1. La<sub>3</sub>Ni<sub>2</sub>B<sub>2</sub>N<sub>3</sub> (space group I4/mmm, #139): DFT-r2SCAN r2SCAN superconducting gap anisotropy on the Fermi surface 69 %, clean-limit coherence length (r2SCAN) 360 nm, clean-limit London penetration depth (r2SCAN) 57 nm, twice the first moment of the Eliashberg function α²F(ω) in r2SCAN 651 meV², ω<sub>log</sub> (r2SCAN) 26.7 meV, depairing current density J<sub>d</sub> of the defect-free crystal 8.7 MA/cm²
2. Cs-Pb compound CsPb<sub>12</sub> (space group I4/mmm, #139): DFT-r2SCAN r2SCAN superconducting gap anisotropy on the Fermi surface 31 %, clean-limit coherence length (r2SCAN) 61 nm, clean-limit London penetration depth (r2SCAN) 76 nm, twice the first moment of the Eliashberg function α²F(ω) in r2SCAN 36 meV², ω<sub>log</sub> (r2SCAN) 3.9 meV
3. C14 Laves phase TmRu<sub>2</sub>: DFT-r2SCAN r2SCAN superconducting gap anisotropy on the Fermi surface 62 %, clean-limit coherence length (r2SCAN) 28 nm, clean-limit London penetration depth (r2SCAN) 67 nm, twice the first moment of the Eliashberg function α²F(ω) in r2SCAN 220 meV², ω<sub>log</sub> (r2SCAN) 13.3 meV
4. scandium zirconium nitride Sc<sub>3</sub>Zr<sub>5</sub>N<sub>8</sub> (space group R-3m, #166): DFT-r2SCAN r2SCAN superconducting gap anisotropy on the Fermi surface 42 %, clean-limit coherence length (r2SCAN) 116 nm, clean-limit London penetration depth (r2SCAN) 38 nm, twice the first moment of the Eliashberg function α²F(ω) in r2SCAN 1147 meV², ω<sub>log</sub> (r2SCAN) 35.8 meV
5. YPd3S4 (space group Pm-3n): DFT-r2SCAN r2SCAN superconducting gap anisotropy on the Fermi surface 39 %, clean-limit coherence length (r2SCAN) 105 nm, clean-limit London penetration depth (r2SCAN) 98 nm, twice the first moment of the Eliashberg function α²F(ω) in r2SCAN 242 meV², Allen–Dynes logarithmic average frequency 13.2 meV
6. terbium rhenium boride Tb<sub>3</sub>ReB<sub>7</sub> (space group Cmcm, #63): DFT-r2SCAN r2SCAN superconducting gap anisotropy on the Fermi surface 70 %, clean-limit coherence length (r2SCAN) 69 nm, clean-limit London penetration depth (r2SCAN) 137 nm, twice the first moment of the Eliashberg function α²F(ω) in r2SCAN 924 meV², ω<sub>log</sub> (r2SCAN) 28.4 meV
7. PrIr3B2 (space group P6/mmm): DFT-r2SCAN r2SCAN superconducting gap anisotropy on the Fermi surface 139 %, clean-limit coherence length (r2SCAN) 92 nm, clean-limit London penetration depth (r2SCAN) 62 nm, twice the first moment of the Eliashberg function α²F(ω) in r2SCAN 300 meV², ω<sub>log</sub> (r2SCAN) 10.7 meV
8. Th3C2O (space group Immm): DFT-r2SCAN r2SCAN superconducting gap anisotropy on the Fermi surface 43 %, clean-limit coherence length (r2SCAN) 165 nm, clean-limit London penetration depth (r2SCAN) 48 nm, twice the first moment of the Eliashberg function α²F(ω) in r2SCAN 581 meV², Allen–Dynes logarithmic average frequency 24.4 meV
9. Ho-Rh-Ga compound Ho<sub>3</sub>Rh<sub>3</sub>Ga<sub>8</sub> (space group Immm, #71): DFT-r2SCAN r2SCAN superconducting gap anisotropy on the Fermi surface 42 %, clean-limit coherence length (r2SCAN) 130 nm, clean-limit London penetration depth (r2SCAN) 78 nm, twice the first moment of the Eliashberg function α²F(ω) in r2SCAN 152 meV², ω<sub>log</sub> (r2SCAN) 13.4 meV
10. V2RuN (space group P63/mmc): DFT-r2SCAN r2SCAN superconducting gap anisotropy on the Fermi surface 30 %, clean-limit coherence length (r2SCAN) 174 nm, clean-limit London penetration depth 53 nm, twice the first moment of the Eliashberg function α²F(ω) in r2SCAN 548 meV², ω<sub>log</sub> (r2SCAN) 26.5 meV